DFT results

At the r2SCAN level, F_i–La_Hf in monoclinic hafnium oxide (remark: the host may rearrange around La_Hf–F_i(0)) shows a transition level above valence band (0/-2) of 1.11 eV.

According to r²SCAN+rVV10, ZnIn2F4 (P21/m, #11) has an energy of formation of -2.09 eV/atom.

According to r²SCAN with HSE06 band edges, Mn_Zn in ordered Cd0.75Zn0.25S (P-43m, #215) (remark: Its formation energy is below zero at every Fermi level, so either the crystal takes up this defect in bulk, or a competing phase that would limit it isn't listed) has an emission width at 300 K (electron capture at charge +1) of 0.34 eV.

In the lab, SiO2 (amorphous) shows a mean surface energy of 0.26 J/m² (296 K, total surface energy, anhydrous, heat of solution). At the r2SCAN level, silica (111) (I-43m, #217) (half a plane of O termination above O and, on the other side, half a plane of O termination above Si2O) shows a mean surface energy of 1.12 J/m², a filled surface states above valence top of 3.67 eV, an empty surface states below conduction bottom of 1.52 eV and a mean tensile surface stress averaged over directions of 0.2 N/m.

At the r²SCAN+rVV10 level, In2ZrNb2S6 (R32, #155) shows a volume of 22.4 Å³/atom.

According to r²SCAN+rVV10, RbHgSbSe3 (001) (P21/c, #14) (Sb termination above Se) has an outer atoms move out from slab middle (Sb) of -0.17 Å.

According to HSE06, SrCu2GeS4 (10-10) (P3221, #154) (S termination above Cu, from the bulk band edges) has an ionization energy of 5.46 eV.

At the RPA+ on r²SCAN's orbitals level, Sb migration by the interstitial mechanism in ZnTe (zinc-blende, charge -1) (remark: The final single points moved r2SCAN's barrier by +0.14 eV, so it depends on the k-points, or on which electronic state a run finds; this method missed its lab check) shows a migration barrier (in all three dimensions) of 0.49 eV.

At the r2SCAN level, ZrMnRh2 (001) (P4/mmm, #123) (ZrMn termination above 2 Rh) shows a work function of 3.72 eV.

At the HSE06 level, H on N's site in alpha-Si3N4 (P31c) (site 2a at 0 0 0.29) (remark: further charges may be stable) shows a transition level above valence band (+2/0) of 1.63 eV, a transition level below conduction band (+2/0) of 4.51 eV, a transition level above valence band (0/-2) of 4.23 eV and a transition level below conduction band (0/-2) of 1.91 eV.

At the r²SCAN+rVV10 with HSE06 band edges level, P on N's site in C6H11N3 (C2/c) (site 8f at 0.1 0.07 0.09, in equilibrium with the phases into which the crystal would decompose) (remark: further charges may be stable) shows a formation energy with Fermi level at valence band top (charge 0) of 1.24 eV.

At the r2SCAN level, Heusler Co2MnSn shows a sizes of spin moments (with spin-orbit coupling, Co) of 1.06 μB, a sizes of spin moments (with spin-orbit coupling, Mn) of 3.40 μB and a net spin moment (with spin-orbit coupling) of 5.18 μB per formula unit.

At the r²SCAN with HSE06 band edges level, V_Mg in ilmenite magnesium metastannate shows an emission width at 300 K (electron capture at charge -1) of 0.67 eV.

At the r2SCAN level, NbZnAl (101) (Imma, #74) (Nb termination above Zn) shows a work function of 3.93 eV.

According to HSE06, K2NiF4-type rubidium tetrachlorocadmate (101) (half a plane of Cl termination above Rb, from the bulk band edges) has an ionization energy of 7.10 eV.

According to r2SCAN, Hf on In's site next to a vacancy of Ga in InGaZnO4 (P2/m) (an ordered alloy) (remark: the host may rearrange around Hf_In–v_Ga(+1); Hf_In–v_Ga can rearrange into a lower defect) has a transition level above valence band (+1/-1) of 0.23 eV.

According to r²SCAN with HSE06 band edges, N on O's site in ilmenite-type ZnTiO3 (R-3) (remark: further charges may be stable) has a transition level above valence band (+3/0) of 1.62 eV, a transition level below conduction band (+3/0) of 3.14 eV, a transition level above valence band (0/-1) of 1.81 eV and a transition level below conduction band (0/-1) of 2.95 eV.

At the HSE06 level, V_N–Al_Si in sinoite (disilicon dinitride oxide) (remark: Al_Si–v_N can rearrange into a lower defect; v_N can rearrange into a lower defect) shows a binding energy (positive if they attract) (Al_Si(-1) + v_N(+1) → Al_Si–v_N(0)) of 1.74 eV and a binding energy (positive if they attract) (Al_Si(-1) + v_N(-1) → Al_Si–v_N(-2)) of -0.57 eV.

According to HSE06, the (10-10) surface of Sr5Nb4O15 (P-3c1) (ending in O over Sr2NbO2, from the bulk band edges) has an ionization energy of 6.93 eV.

At the r2SCAN level, the interchange of one Bi atom and one Sr atom in SrBi2O6 (P-31m, #162) (charge: 0) shows an energy to exchange two nearby atoms of 4.96 eV.

According to r2SCAN, the (103) surface of YTiGe (I4/mmm) (ending in Ti over Ge) has a work function of 3.68 eV.

According to r²SCAN+rVV10, La4SnBi2 (101) (I-42d, #122) (half a plane of Bi termination above La and Bi) has a work function of 3.31 eV.

As measured, Na (Im-3m) has a mean surface energy of 0.28 J/m². At the r2SCAN level, sodium (211) (Im-3m, #229) (half a plane of Na termination above Na) shows a surface energy of 0.26 J/m2.

According to r²SCAN+rVV10, AlSiTe3 (P-31m, #162) has an exfoliation energy of 16.2 meV/Å², an exfoliation energy of 66 meV/atom and an exfoliation energy from a better stacking of 16.8 meV/Å².